Simulation summary

Within PBEsol on HSE06 geometries, a vacancy of In next to a vacancy of O in InGaZnO4 (space group P2/m) (Ga and Zn ordered in rows, charge 0, spin 1/2, on the In site with 6 O at a mean 2.19 Å and the O site with 3 In and 1 Zn at a mean 2.12 Å, about Cs symmetry, nucleus: Ga with 5 O at 1.87 to 2.17 Å, 4.81 Å from the atom with the most spin, mean of 2 alike) is found to have a nuclear quadrupole coupling constant (NQCC) of gallium-69 of 7.49 MHz and a spin density integrated over the atom's Voronoi cell of 0.000 electrons.
Substitutional C on the O site in β-Ga2O3 (charge +3, spin 1/2, on the O site with 3 Ga at a mean 1.91 Å, about C1 symmetry, nucleus: Ga with 5 O at 1.88 to 2.04 Å, 2.48 Å from the atom with the most spin) was studied in DD-PBE0 on HSE06 geometries (remark: this charge is never the stable one), where its nuclear quadrupole coupling constant (NQCC) of gallium-69 equals 24.3 MHz and its spin density integrated over the atom's Voronoi cell equals 0.028 electrons.
Mn on Ga's site in wurtzite GaN (space group P63mc) (charge 0, spin 2, about C3v symmetry, nucleus: Ga with 4 N at 1.95 to 1.96 Å, 3.17 Å from the atom with the most spin, mean of 3 alike) was studied in r²SCAN on HSE06 geometries, where its nuclear quadrupole coupling constant (NQCC) of gallium-69 equals 3.78 MHz and its spin density integrated over the atom's Voronoi cell equals 0.003 electrons.